Computed values

At the HSE06 level, a single W atom adsorbed on a free-standing 2H-WSe2 monolayer at +4% biaxial strain (remark: the adatom has sunk in, nearly as a split interstitial; the same atoms are lower as another defect; not checked against measurements) shows a formation energy when neutral (from bcc W) of 5.44 eV, a formation energy when neutral (W-rich) of 5.44 eV and a formation energy when neutral (Se-rich) of 7.25 eV. According to rev-vdW-DF2, Ni_ad on free-standing puckered single-layer SnS (remark: the same atoms are lower as another defect; not checked against measurements) has a formation energy when neutral (from fcc Ni) of 1.13 eV. At the rev-vdW-DF2 level, an adatom of Cl on free-standing monolayer ZrNCl (β) (remark: not checked against measurements) shows a formation energy when neutral (from Cl2 gas) of 1.05 eV. At the HSE06 level, Co on Mo's site beside O on S's site in free-standing monolayer 2H-MoS2 (remark: a hybrid suits the metal reservoir poorly; a lower bound, as the guest's own compounds aren't counted; not checked against measurements) shows a formation energy when neutral (Mo-rich, with Co from hcp Co and O from O2 gas) of 1.76 eV and a formation energy when neutral (S-rich, with Co from hcp Co and O from O2 gas) of 0.30 eV.